Computed values

formula & space group & case & functional & remark & computed band gap [eV] \\
\hline
triclinic C$_{4}$H$_{5}$N$_{3}$O$_{2}$ & P1 & at p = 3 GPa & rVV10 & doubtful: it relaxed to a cell whose proportions differ from the given one's by over 8% & 1.66 \\
orthorhombic aluminum oxide bromide & Pmmn & - & HSE06+D3(BJ) & - & 5.52 \\